Simulation summary

We ran PET-OMat-S (machine-learned potential) on Y3Al (space group #221) and found that its formation energy is -0.2 eV/atom.
We ran DFT-PBEsol on SrCa3Ge4 (space group #8) and found that its formation energy is -0.7 eV/atom.
We ran SevenNet-l3i5 (machine-learned potential) on Al2Ga2GeO8 (space group #12) and found that its formation energy is -2.2 eV/atom.
When Y3GaO (space group Pm-3m) is calculated with optB86b-vdW, the formation energy is -1.6 eV/atom.
We ran TM on Zr4HfRu (space group #123) and found that its formation energy is -0.2 eV/atom.
We ran RPA@r2SCAN on CoGaGe (space group #216) and found that its formation energy is -0.1 eV/atom.
We ran r2SCAN+SOC on W6GeSi (space group #200) and found that its formation energy is 0.1 eV/atom.
When CSi5 (space group C2/m) is calculated with DFT-PBEsol, the formation energy is 0.1 eV/atom.
When PtZr2S3Te3 (space group Cm) is calculated with rVV10, the formation energy is -0.9 eV/atom.
We ran hybrid DFT (HSE06) on NiAg4 (space group I4/m) and found that its formation energy is 0.2 eV/atom.
When BaSrBi2B2S8 (space group #8) is calculated with DFT (r2SCAN), the formation energy is -1.1 eV/atom.
We ran DFT (r2SCAN) on In2Ga2Al3As7 (space group #160) and found that its formation energy is -0.5 eV/atom.
When Mg3ZnO4 (space group #44) is calculated with DFT-PBEsol, the formation energy is -2.4 eV/atom.
When Ta3NbRh4In2 (space group Amm2) is calculated with optPBE-vdW, the formation energy is -0.4 eV/atom.
When CsRbCdBe2O4 (space group Cm) is calculated with AM05 (remark: doubtful: it includes the strain energy of another functional's geometry), the formation energy is -1.7 eV/atom.
We ran r2SCAN-L on Ti2Os (space group #164) and found that its formation energy is -0.6 eV/atom.
When CrB (space group #63) is calculated with RPA@PBEsol (remark: doubtful: it includes the strain energy of another functional's geometry), the formation energy is -0.5 eV/atom. Measurements on CrB (Cmcm) find a formation enthalpy of -75.3 kJ/mol (298.15 K).
We ran DFT (r2SCAN) on La3Sb2Se (space group #164) and found that its formation energy is -1.8 eV/atom.
We ran DFT (r2SCAN) on Al4NiZn3 (space group #123) and found that its formation energy is -0.1 eV/atom.
We ran DFT-PBEsol on MgTaRh2 (space group #225) and found that its formation energy is -0.5 eV/atom.
We ran RPA@r2SCAN on PbB2S4 (space group #97) and found that its formation energy is -0.7 eV/atom.
When CuIn3As2S2 (space group #115) is calculated with DFT-PBEsol, the formation energy is -0.3 eV/atom.
When CsK2Bi (space group Immm) is calculated with PET-MAD-S 1.6 (machine-learned potential), the formation energy is -0.5 eV/atom.
We ran MACE-MPA-0 (machine-learned potential) on Y2AuZn (space group P4/mmm) and found that its formation energy is -0.6 eV/atom.